Calculated properties

With DFT-r2SCAN, we obtain for Ge1 K1 S4 Y1 (P2_1, monoclinic) a lattice thermal conductivity in its best direction at 300 K by the Boltzmann equation in r2SCAN of 1.33 W/(m K).